Calculated properties

| Formula | Symmetry | Case | Theory | Surface relaxation Δz of the outer Sn atoms (relative to the slab center, outward positive) [Å] | Surface relaxation Δz of the outer Ge atoms (relative to the slab center, outward positive) [Å] |
|---|---|---|---|---|---|
| Sn₃Ge | P-4m2 | (100)-oriented surface, top layer a half-occupied layer of SnGe, then 2 Sn | r²SCAN | -0.73 | 0.10 |